{"formula": "hydroxylated monoclinic HfO2(-111), with 2.3 terminal OH and 2.3 bridging OH per nm²", "case": "Cl atom (bonded to P, and to Hf of the surface; one of 2 alike) of intact adsorbed PCl3, coverage 0.76 per nm²", "xc": "HSE06 ΔSCF on r2SCAN+rVV10 geometries", "remark": "not checked against measurements; at best metastable, as a reacted form is lower", "chemical shift ΔEb of the chlorine 2p3/2 binding energy relative to chlorine bonded to phosphorus in PCl3 vapour [eV]": -0.83}